formula; symmetry; case; method; remark; result
monoclinic ordered Zr0.5Ti0.5SeTe; Pm; 2D sheet, 2 layers; PBE+D3(BJ); doubtful; density of states N(E) averaged over approximately E_F ± 0.2 eV 0.291 states/eV per atom
tetragonal MgCuAs; P4/nmm; (001)-oriented surface, 12.6 Å film; RPBE; doubtful; density of states N(E) averaged over approximately E_F ± 0.2 eV 0.075 states/eV per atom
bcc Fe; -; (111)-oriented surface, 5.6 Å film; AM05; -; "density of states N(E) averaged over approximately E_F ± 0.2 eV 1.469 states/eV per atom; degree of spin polarisation around E_F -15.19 %; max. atomic spin moment m_s 2.977 μ_B"
cubic LiZn; Pm-3m; -; DFT (PBEsol); -; "density of states N(E) averaged over approximately E_F ± 0.2 eV 0.304 states/eV per atom; Fermi-surface average of v_F 10.50 10⁵ m/s"
cubic Ni2ZnCu; Fm-3m; -; DFT (PBE); doubtful; density of states N(E) averaged over approximately E_F ± 0.2 eV 0.278 states/eV per atom
Li3InGa; R3m; (11-20) surface, 4.5 Å film; DFT (PBE); -; density of states N(E) averaged over approximately E_F ± 0.2 eV 0.328 states/eV per atom
MnSb; -; (11-20) film, about 8 Å thick, with Ti for the outermost Mn; DFT (PBEsol); -; "density of states N(E) averaged over approximately E_F ± 0.2 eV 0.837 states/eV per atom; degree of spin polarisation around E_F 44.00 %; max. atomic spin moment m_s 2.909 μ_B"
rhombohedral YTaC2; R-3m; (11-20)-oriented surface, 6.5 Å film; DFT (PBE); -; density of states N(E) averaged over approximately E_F ± 0.2 eV 0.201 states/eV per atom
rhombohedral TiTaCN; R3m; -; DFT (PBEsol); -; "density of states N(E) averaged over approximately E_F ± 0.2 eV 0.326 states/eV per atom; Fermi-surface average of v_F 6.861 10⁵ m/s"
cubic NbMn2Al; Fm-3m; (110)-oriented surface, 4.2 Å film; DFT (PBE); -; "density of states N(E) averaged over approximately E_F ± 0.2 eV 0.815 states/eV per atom; degree of spin polarisation around E_F -31.17 %; max. atomic spin moment m_s 2.179 μ_B"
tetragonal Bi2Pd; I4/mmm; (100)-oriented surface, 5.0 Å film; RPBE; -; density of states N(E) averaged over approximately E_F ± 0.2 eV 0.563 states/eV per atom
tetragonal TiWRu2; P4/mmm; -; DFT (PBEsol); -; "density of states N(E) averaged over approximately E_F ± 0.2 eV 0.717 states/eV per atom; Fermi-surface average of v_F 4.504 10⁵ m/s"
rhombohedral CoNiSi4; R-3m; (11-20)-oriented surface, 3.8 Å film; DFT (PBE); doubtful; density of states N(E) averaged over approximately E_F ± 0.2 eV 0.510 states/eV per atom
tetragonal NiAgCu2; P4mm; (110)-oriented surface, 7.6 Å film; r2SCAN meta-GGA; -; density of states N(E) averaged over approximately E_F ± 0.2 eV 0.591 states/eV per atom
quaternary Heusler VFeCoAl; F-43m; (110)-oriented surface, 8.0 Å film; r2SCAN meta-GGA; doubtful; "density of states N(E) averaged over approximately E_F ± 0.2 eV 0.701 states/eV per atom; degree of spin polarisation around E_F -12.50 %; max. atomic spin moment m_s 2.160 μ_B"
zinc-blende TaC; -; -; r2SCAN meta-GGA; -; "density of states N(E) averaged over approximately E_F ± 0.2 eV 0.320 states/eV per atom; Fermi-surface average of v_F 7.589 10⁵ m/s"